non-crystalline SiO$_{2}$ with 4.1 surface OH groups per square nanometer, dimethylbis(methylcyclopentadienyl)hafnium adsorbed on a full inhibitor layer of acetic acid (bound by AcOH + OH* → C2H3O2* + H2O; 3.4 per nm²), less one molecule per cell,, 1.45 nm² surface unit cell
functional: ωB97M-V//r²SCAN+rVV10
remark: not checked against measurements; one patch of a glass that a learned potential made; the slab has a lower form
adsorption energy of the intact molecule, negative when bound: -0.90 eV

a-Si$_{3}$N$_{4}$ with an areal density of 4.3 per nm² for NH$_{2}$ and 4.3 per nm² for NH, RuO4 adsorbed on a full inhibitor layer of benzenethiol (bound by PhSH + NH2* → C6H5S* + NH3; 3.4 per nm²), 1.16 nm² surface unit cell
functional: HSE06-D3(BJ)//r²SCAN+rVV10
remark: not checked against measurements; one patch of a glass that a learned potential made; the slab has a lower form
adsorption energy of the intact molecule, negative when bound: -0.36 eV

bare TiN(100), bis(ethylbenzene)molybdenum adsorbed on a full inhibitor layer of pyridine (bound by pyridine → C5H4N* + ½ H2; 4.5 per nm²), less one molecule per cell,, 1.78 nm² cell
functional: r²SCAN+rVV10
remark: not checked against measurements; a structure isn't fully relaxed
adsorption energy of the intact molecule, negative when bound: -0.67 eV

clean W(110), H2O adsorbed on a full inhibitor layer of trimethoxy(propyl)silane (bound by Si(nPr)(OMe)3 → SiC5H13O2* + CH2O* + ½ H2; 2.0 per nm²), 1.48 nm² surface unit cell
functional: r²SCAN+rVV10
remark: this method missed its lab check on layers' densities and losses; the reference surface relaxed to a lower form
adsorption energy of the intact molecule, negative when bound: -0.41 eV

clean Cu(111), HfCl4 adsorbed on a full inhibitor layer of 2,2,6,6-tetramethyl-3,5-heptanedione (enol) (bound by Hthd → C11H19O2* + ½ H2; 1.3 per nm²), less one molecule per cell,, 1.48 nm² surface unit cell
functional: optB88-vdW//r²SCAN+rVV10
remark: not checked against measurements
adsorption energy of the intact molecule, negative when bound: -1.18 eV

clean Ru(0001), bis(ethylcyclopentadienyl)ruthenium adsorbed on a full inhibitor layer of C6H6 (bound by C6H6 → C6H6*; 2.5 per nm²), 1.57 nm² surface unit cell
functional: r²SCAN+rVV10
remark: not checked against measurements
adsorption energy of the intact molecule, negative when bound: -0.81 eV